gas-phase dissociative ionization e⁻ + tBuNHNH2 → tBu⁺ + N2H3 + 2 e⁻, parent molecule: tert-butylhydrazine / r2SCAN-D4//ωB97X-D3(BJ) / thermochemical threshold E_th(0 K): 9.08 eV
CaSn in Cmcm, #63, r2SCAN structure, axes c < a < b / HSE06 / ballistic conductance per unit area across the (001) plane: 0.260 ×10¹⁵ S/m² / ballistic conductance per unit area across the (100) plane: 0.223 ×10¹⁵ S/m² / ballistic conductance per unit area across the (010) plane: 0.180 ×10¹⁵ S/m² / ballistic conductance per unit area across the (110) plane: 0.227 ×10¹⁵ S/m² / ballistic conductance per unit area across the (101) plane: 0.256 ×10¹⁵ S/m² / ballistic conductance per unit area across the (011) plane: 0.251 ×10¹⁵ S/m²
bare CoSi2(111), ending in a Si-Co-Si trilayer, N atom (bonded to N and O) of intact adsorbed N2O, coverage 0.91 per nm² / r2SCAN ΔSCF on r2SCAN+rVV10 geometries (remark: not checked against measurements; at best metastable, as a reacted form is lower) / core-level N 1s binding-energy shift (relative to N bonded to N and O in gaseous N2O, after adding the adsorbate-free surface's work function): -7.75 eV / initial-state part of the N 1s shift (relative to N bonded to N and O in gaseous N2O, after adding the adsorbate-free surface's work function): -2.16 eV / final-state (screening) part of the N 1s shift (relative to N bonded to N and O in gaseous N2O, after adding the adsorbate-free surface's work function): -5.59 eV
substitutional tungsten on the inner nitrogen sublattice of a free-standing WSi₂N₄ monolayer / r2SCAN+rVV10 (remark: such values missed their lab check) / ε(+1/0) − E_v: 0.19 eV / E_c − ε(+1/0): 2.05 eV / (+1/0) charge transition level relative to the vacuum level: -5.02 eV / ε(0/-1) − E_v: 1.62 eV / E_c − ε(0/-1): 0.62 eV / (0/-1) charge transition level relative to the vacuum level: -3.60 eV